Calculated properties

At the rev-vdW-DF2 level, the band of the twist of CH2 bonded to C and N (mixed with the rock of CH3 bonded to C; 3 modes per cell) at the reacting site before the step O-H* + O-Hf(NEtMe)3* → (O)2Hf(NEtMe)2* + HNEtMe (earlier: Hf(NEtMe)4 binds at O-H and loses NEtMe as HNEtMe) on amorphous SiO2 with 4.1 OH per nm² (1.5 nm² cell) (remark: not checked against measurements; one small patch, and a learned potential made the glass) shows an IR intensity per cell with the field normal to the surface of 1.0 km/mol.

At the r²SCAN+rVV10 level, the band of the antisymmetric B-H stretch of BH2 bonded to Ge (one mode per cell) at the reacting site after the step BH3(g) → BH2* + H* (at neighbouring atoms of two dimers in one row (bare Si and bare Ge)) on Si(001)-2×1 surface without adsorbates (2.4 nm² supercell) (remark: not checked against measurements; this method's intensities are noisy on Si and Ge, and weak ones by twofold or more; the product may have lower forms) shows an IR intensity per cell with the field normal to the surface of 3.5 km/mol.

At the PBEsol level, the band of the symmetric Si-Cl stretch of Cl bonded to Si (mixed with the motion of the slab's own bonds; skeletal bend at Si bonded to three Cl and O; one mode per cell) at the reacting site after the step O-H* + SiCl4 → O-SiCl3* + HCl on hydroxylated α-Al2O3(0001) slab bearing 15.3 bridging OH per square nanometer of surface (1.4 nm² supercell) (remark: not checked against measurements; the product may have lower forms; less sure, as it couples to atoms that were held) shows an IR intensity per cell with the field normal to the surface of 29 km/mol.

At the PBEsol level, the band of the symmetric N-H stretch of NH2 bonded to Si (one mode per cell) at the reacting site after the step Mo(CO)6 → Mo(CO)5* + CO on (0001) surface of β-Si3N4 bearing 6.0 NH2 and 6.0 NH per square nanometer (1.5 nm² supercell) (remark: not checked against measurements; the product may have lower forms) shows an IR intensity per cell with the field normal to the surface of 0.6 km/mol.

According to rev-vdW-DF2, the band of the twist of SiH2 bonded to two Ge (2 modes per cell) at the reacting site before the step H* + H* → H2(g) (with both atoms from the first of two neighbouring top atoms that aren't dimerised (SiH-H and SiH-H); each site atom also has an outer H) on H-covered Ge(001)-2×1, with its top layer of Si (2.6 nm² supercell) (remark: not checked against measurements) has an IR intensity per cell with the field normal to the surface of 0.0 km/mol.